First-principles data

compound	theory	log10 of the contact resistivity in Ω cm²
Al for Si in plane 2 (site 3, with 4 Si as neighbours) at a contact of amorphous Ti0.50Si0.50 on Si, wide sample 6	a tunnelling model on r²SCAN (VASP, relaxed)	-9.10
B-doped a-Ti0.50Si0.50/Si contact sample 11 (dopant on Si site 1, layer 2, coordination: 1 Ti + 4 Si)	a tunnelling model on r²SCAN (our DFT code, on VASP's structure)	-8.91